## Mo2ZrN3 (P-3m1), +2% biaxial strain in the (0001) plane
PET-MAD-S 1.6 (machine-learned potential) results
strain energy: 14.45 meV per atom
mean in-plane normal stress in the tension-positive convention: 10.46 GPa

## AuCu2 (No. 164), -3% [0001] uniaxial strain
MS2 results
remark: doubtful
strain energy: 7.329 meV per atom